DFT results

| Crystal | Space group | System | Theory | Remark | Result |
|---|---|---|---|---|---|
| hafnium nitride (HfN) | #225 | Ta randomly substituted for Hf, defect-to-lattice-site ratio 12.0:100, corresponding to 24% of the hafnium positions | PBEsol | - | atomic RMSD from ideal lattice sites 0.04 angstrom; ε_max, largest principal strain against the volume-matched perfect crystal, in any cell, ±2 pp 0.2 % |
| CoSi | P213 | randomly placed interstitial N atoms, 12.0 per 100 lattice sites, begun with parallel moments | PBEsol | not fully relaxed | atomic RMSD from ideal lattice sites 0.27 angstrom; ε_max, largest principal strain against the volume-matched perfect crystal, in any cell, ±2 pp 1.8 %; average number of silicon atoms coordinating an interstitial 2.1; average number of cobalt atoms coordinating an interstitial 2.4 |